Simulation summary

Crystal  Method  Valence band offset (SrF2 relative to SrZrO3) [eV]  Conduction band offset (SrF2 relative to SrZrO3) [eV]
Fm-3m SrF2(110) on Pm-3m SrZrO3(100), fit 4  r2SCAN+rVV10 with HSE06 band edges  -3.99  0.234